NiSi₂(111)/TiN(111) coincidence interface with Si and N terminations respectively, Sb on a Si site (solute coverage 1 atom per 0.88 nm², 7:12 coincidence cell, 10.9° rotation, TiN strained -2.8% and -2.8%) was studied in r²SCAN (remark: not checked against measurements; an idealized interface, with no sites tried inside the TiN; the fracture surfaces are metastable; the conductor would break within itself first), where its free-surface segregation energy from a substitutional site in bulk NiSi2 (negative if bound) (solute on the TiN fracture surface) equals -3.32 eV.
Within r²SCAN+rVV10//rev-vdW-DF2, the reaction chd* → cyclo[CH2CHCHCHCHCH]* + H* on Si/Ti-terminated Ti5Si3(0001) (chd: 1,3-cyclohexadiene) (remark: the same calculation in rev-vdW-DF2 missed its lab check; run without spin, with rev-vdW-DF2's change with spin added; the program warned about an electronic state) is found to have an activation barrier from the adsorbed reactant of 0.79 eV and an energy of the transition state relative to the gas-phase reactant of -1.89 eV.
Ru(acac)2(CO)₂* ⟶ Ru(acac)2(CO)* + CO* over Ru(0001) at a precoverage of 7.5 O nm⁻² (1.59 nm² cell, acac: acetylacetonate) was studied in rev-vdW-DF2 (remark: this method missed its lab check on clean surfaces' barriers; any barrier to entering the layer is left out), where its energy of the transition state relative to the gas-phase reactant equals -1.59 eV.
Within r²SCAN+rVV10, Mn_2 supported on bare W₂N(001) with the tetragonal β-Mo₂N structure (most stable structure found, including reactions with the surface) (remark: this method missed its lab check; it reacts with the surface, and a lower structure may well be missing; the slab's magnetism may be an artefact; its magnetic state differs between methods; the surface is metastable, as it has a lower form) is found to have a binding energy per atom against isolated adatoms (positive if bound) of 0.00 eV and a binding energy per atom against free atoms (positive if bound) of 3.82 eV.
A substitutional germanium impurity at the zirconium site neighboring a substitutional silicon impurity at the zirconium site in monoclinic ZrO₂ (charge -2, C1 symmetry, local vibrational mode: the 3rd highest of 3, mainly a stretch of O-Si) was studied in r²SCAN (remark: its lab check passed, but had no case like this; the structure may be metastable in r2SCAN), where its isotope shift of the harmonic wavenumber (³⁰Si in place of ²⁸Si at the defect's Si) equals -6.4 cm-1 and its isotope shift of the harmonic wavenumber (¹⁸O in place of ¹⁶O at an O 1.65 Å from the defect's Si) equals -29.8 cm-1.
Pt_Si near the Si₃N₄/Si(001) interface (d_int = 3.9 Å (in Si, from interface #1)) was studied in HSE06 (remark: one site in one model; shallow levels aren't counted), where its stable charge with the Fermi level at the VBM of Si equals 1 e and its stable charge with the Fermi level at the CBM of Si equals -1 e.
Within HSE06 on r²SCAN geometries, an O atom (bonded to 2 Ga and 1 Zn; 2.87 Å from the defect) at an O vacancy with one H 2.5 Å away (charge -1; as H on metal; the missing O was bonded to 2 In and 2 Zn; the metals nearest to the vacant site are In at 1.7 Å, Zn at 1.8 Å, In at 2.1 Å, Zn at 2.3 Å and Ga at 3.4 Å) in low-density a-InGaZnO₄ model with ρ = 5.24 g·cm⁻³ (remark: such values missed their lab check; a learned potential made the glass; it may ionize in a larger cell; metals trap two of the electrons, and in HSE06 such forms are almost never as stable as charge +1) is found to have a quadrupole coupling C_Q of ¹⁷O of 5.10 MHz.
Within r²SCAN-D4/SMD//B3LYP-D4, the Si–N scission of a water-solvated silicon nitride cluster (Si(NH₂)₃-NH₂) by H₃PO₄ in combination with the H₃O⁺ cation (1 M pre-complexed etchant, +3 explicit H2O, associative route) (remark: this method missed its lab check) is found to have a Gibbs energy of the third transition state relative to the separated reactants (Si-O forms, 25 °C) of -90.0 kJ/mol and a Gibbs energy of the fifth intermediate relative to the separated reactants (adduct, 25 °C) of -190.9 kJ/mol.
Within r²SCAN, polar orthorhombic (Pca21) ZrO2 with Mg on 3.12% of the cation sites and W on 3.12% of the cation sites (stress-free, one quasi-random Zr30MgWO64 cell, uniform polarization reversal with oxygen crossing the cation planes, through Pbcm) (remark: the same calculation in r2SCAN+rVV10 missed its lab check; real films switch at far lower fields) is found to have an intrinsic coercive field from the path's steepest slope (forward) of 14.7 MV/cm and an intrinsic coercive field from the path's steepest slope (backward) of 14.7 MV/cm.
Within DD-RSH-CAM, a nickel interstitial in sinoite (Si₂ON₂) is found to have a distance from the Ni atom to its nearest neighbour, Si (charge -4) of 2.36 Å.
An O atom (bonded to 3 Ga and 1 Zn at 1.88 to 2.18 Å) in a-Ga-Zn-O (cation ratio Ga:Zn = 2:1) (pristine, quenched model 5) was studied in HSE06 on r²SCAN geometries (remark: such values missed their lab check; a learned potential made the glass), where its quadrupole coupling C_Q of ¹⁷O equals -2.81 MHz.
an In atom dissolved interstitially in amorphous La₂Si₂O₇ (in the +1 charge state, mean over the most stable site of each cell) was studied in r²SCAN (remark: this method missed its lab check; a learned potential made the glass), where its distance from In to its nearest atom equals 2.24 Å.
ZrO₂:(V,N) in the polar Pca2₁ phase, 3.12% cation-site V and 1.56% anion-site N (unstressed, one Zr₃₁VO₆₃N special quasi-random structure, single-domain, long axis labelled 1, positive 3 along the polarization relative to the fluorite parent phase) was studied in HSE06 (remark: not checked against measurements), where its elastic constant C11 equals 316 GPa, its elastic constant C22 equals 391 GPa, its elastic constant C33 equals 390 GPa, its elastic constant C23 equals 128 GPa, its elastic constant C13 equals 90 GPa and its elastic constant C12 equals 120 GPa.
Within r²SCAN ΔSCF, an O atom (neighbours Ga at 1.85 Å (which has 4 O), Zn at 2.04 Å (3 O), In at 2.18 Å (5 O), Zn at 2.43 Å (5 O); 3.59 Å from the defect) at an O vacancy with one H 3.5 Å away (charge -1; as H on metal; the missing O was bonded to 2 In and 1 Zn; the metals nearest to the vacant site are In at 1.6 Å, Zn at 1.7 Å, Zn at 1.8 Å, In at 3.6 Å and Zn at 4.0 Å) in amorphous multicomponent oxide with In, Ga and Zn cations in a mole ratio of 2:1:2 (remark: not checked against measurements; a learned potential made the glass; metals trap two of the electrons, and in HSE06 such forms are almost never as stable as charge +1; without the cell's charged background, about 0.2 eV higher per unit of positive charge) is found to have a core-level O 1s binding-energy shift (relative to its element's mean in the defect-free film) of -0.04 eV.
Within CCSD(T)//ωB97X-D3(BJ), the gas-phase dissociative ionization e⁻ + Y(NH2)(NMe2)2 → Y(NH2)(NMe2)⁺ + NMe2 + 2 e⁻ (remark: not checked against measurements) is found to have a thermochemical threshold energy at 0 K of 9.00 eV.
Within HSE06, an O vacancy with added Cl near the interface of orthorhombic HfO2(100) on amorphous SiO2 (0.3 Å into the orthorhombic HfO2 from interface 1) (remark: one site in one model; shallow levels aren't counted; the passivant doesn't stay bonded at the defect; includes a wider rearrangement of the stack; its depth differs with its charge) is found to have a stable charge with the Fermi level at the VBM of orthorhombic HfO2 of 3 e and a stable charge with the Fermi level at the CBM of orthorhombic HfO2 of -1 e.
the [Cu(H₂PO₂)(H₂O)₅]⁺ + e⁻ ⇌ [Cu(H₂PO₂)(H₂O)₂] + 3 H₂O couple in water (ligand, in any protonation state: hypophosphite) was studied in r²SCAN-D4/SMD//B3LYP-D4 with no outer waters and a literature proton hydration energy (remark: the same calculation in ωB97M-V/SMD missed its lab check; the method's mean absolute error on like measurements is 0.26 V), where its standard reduction potential vs SHE equals 0.20 V.
Cu on Zn's site next to In on Zn's site in wurtzite ZnO (space group P63mc) (charge +1, spin 1/2, about C1 symmetry, nucleus: O with 1 Cu at 1.93 Å and 3 Zn at 1.98 to 1.99 Å, 1.93 Å from the atom with the most spin) was studied in HSE06, where its net p spin on the atom (in its PAW sphere) equals 0.068 electrons.
Within DD-PBE0 on HSE06 geometries, a substitutional platinum impurity at the silicon site in 3C-SiC (3C polytype, charge -1, spin 3/2, about Td symmetry, nucleus: C with 4 Si at 1.88 to 1.89 Å, 3.62 Å from the atom with the most spin, mean of 12 alike) is found to have an isotropic ¹³C hyperfine coupling a of 1.09 MHz, an axial ¹³C hyperfine coupling b (A∥ = a + 2b) of 0.17 MHz and a net spin on the atom (in its Voronoi cell) of 0.008 electrons.
CCOH adsorbed on Ir(100) was studied in rev-vdW-DF2, where its shortest bond from adsorbate C to surface Ir equals 1.98 Å, its C-C bond length within the adsorbate equals 1.43 Å, its C-O bond length within the adsorbate equals 1.34 Å and its O-H bond length within the adsorbate equals 0.98 Å.
Tc on Ge's site in rutile GeO2 (space group P42/mnm) (net spin 1 μB at charge +2 and 2 μB at charge +1) was studied in HISS, where its mass-weighted displacement ΔQ between the charge states (+2/+1) equals 1.08 amu^½ Å and its largest displacement of an atom between the charge states (+2/+1) equals 0.08 Å.
The band of the symmetric Hf-N stretch of N bonded to two C and Hf (mixed with the rock of CH3 bonded to C; one mode per cell) at the reacting site after the step Hf(NEtMe)4 → Hf(NEtMe)3* + NEtMe* on clean low-quartz SiO₂(0001) terminated by siloxane bridges (1.4 nm² surface cell) was studied in r²SCAN+rVV10 (remark: not checked against measurements; the product may have lower forms), where its infrared intensity (per cell, field normal to the surface) equals 5.6 km/mol.
H-adatom-decorated Mn_Mo in isolated 1L 2H-MoSe₂ was studied in rev-vdW-DF2 (remark: such values missed their lab check), where its transition level above valence band (-1/-2) equals 2.33 eV, its transition level below conduction band (-1/-2) equals -0.84 eV and its transition level relative to the vacuum level (-1/-2) equals -3.20 eV.
Within ωB97X-D3(BJ), the reactant complex of the gas-phase reaction MoO2(acac)2 + SiH(NH2)3 → MoH(O)2(acac) + Si(NH2)3(OC(CH3)(CHC(O)(CH3))) (singlet; second reactant: a molecular model of a hydride on nitride; surface modeled: silicon nitride; acac: acetylacetonate) is found to have an entropy at 298 K and 1 bar relative to the separated reactants of -164.1 J/(mol K) and a total Hirshfeld charge on the first reactant's atoms of 0.07 e.
the bimolecular gas-phase exchange WO(CH₃)F₃ + Al(CH₃)₃ → WO(CH₃)₂F₂ + Al(CH₃)₂F was studied in ωB97M-V//ωB97X-D3(BJ) (ωB97X-V for some structures) (remark: not checked against measurements), where its activation enthalpy at 298 K (from separated reactants, singlet path) equals -53.8 kJ/mol.
Within r²SCAN+rVV10, the etch step F(g) → F (on the site's own Sn), with none of the surface's bonds parted (the first reaction of F• near the Sn-Si back bond of (*Si)2SnF2; once the site has reacted with 1 F2; Sn in place of the reacting Si atom) on Si(100)-(2×1), with one F on each dimer atom (1.18 nm² cell) (remark: its electronic state is in doubt; the etchant has already bound at the start; the saddle may be that of another motion) is found to have a Sn-F distance at the transition state (a bond that the reaction forms) of 2.24 Å and a lower bound on the transition state's imaginary frequency of 73 cm-1.
Within optB88-vdW//rev-vdW-DF2, the breakup of surface-bound SiIOCH(CH₃)₂ into surface-bound SiOCH(CH₃)₂ and I fragments on (021)-oriented, Si-terminated C49 TiSi₂ (crystal axes chosen so that a < c < b) (remark: not checked against measurements) is found to have a reaction energy (each species adsorbed separately) of -0.62 eV.
Within r²SCAN+rVV10, the reaction SiH3* → SiH2* + H* (decomposition of an adsorbed fragment; the group's H moves to a surface C atom that is two bonds from its site) at two neighbouring top atoms (C-SiH3 and bare C) on diamond(111) that is otherwise H-covered (cell area 0.88 nm²) is found to have a change in the cell's outward dipole (at the transition state, from the surface before the step) of -0.01 e Å and a change in the cell's outward dipole (with the products adsorbed, from the surface before the step) of 0.02 e Å.
An O atom (bonded to 1 In, 1 Ga and 1 Zn; to 1 In, 1 Ga and 2 Zn without the defect; 3.40 Å from the defect) at interstitial H (charge -1; as a hydroxyl; nearest metals Ga at 2.5 Å, Zn at 2.5 Å, Zn at 2.6 Å, Ga at 2.7 Å and In at 2.9 Å) in amorphous In-Ga-Zn oxide (In:Ga:Zn = 1:3:2) was studied in r²SCAN (remark: such values missed their lab check; a learned potential made the glass; metals trap two of the electrons, and in HSE06 such forms are almost never as stable as charge +1; includes a lasting rearrangement of the glass), where its quadrupole coupling C_Q of ¹⁷O equals -4.24 MHz and its field-gradient asymmetry η equals 0.79.
A substitutional carbon impurity at the silicon site in beta-Si₃N₄ (spin magnetic moments of 1 and 0 μB in charge states -1 and -2, respectively) was studied in HSE06 (remark: one charge is never the lowest (negative U); such values missed their lab check), where its emission width at 0 K (hole capture at charge -2) equals 0.83 eV.
Within HSE06, a germanium vacancy neighboring a hydrogen interstitial in Ge (at the measured lattice, charge -2, spin 1/2, about Cs symmetry, nucleus: Ge with 4 Ge at 2.45 to 2.49 Å, 4.31 Å from the atom with the most spin, mean of 2 alike) (remark: probably depends on the cell's size; sensitive to the k-mesh) is found to have a net spin on the atom (in its Voronoi cell) of 0.036 electrons, a net s spin on the atom (in its PAW sphere) of 0.003 electrons, a net p spin on the atom (in its PAW sphere) of 0.019 electrons and a net d spin on the atom (in its PAW sphere) of 0.001 electrons.
Within r²SCAN on HSE06 geometries, a substitutional aluminum impurity at the gallium site neighboring a substitutional beryllium impurity at the gallium site in beta-Ga₂O₃ (space group No. 12) (charge 0, spin 1/2, on the Ga site with 4 O at a mean 1.84 Å and the Ga site with 6 O at a mean 2.00 Å, about C1 symmetry, nucleus: O with 1 Be at 1.60 Å and 2 Ga at 1.83 to 1.94 Å, 2.7 Å from the atom with the most spin, the lower in isotropic coupling's size of 2 such) is found to have a quadrupole coupling eQVzz/h of ¹⁷O of 5.15 MHz and a net spin on the atom (in its Voronoi cell) of 0.039 electrons.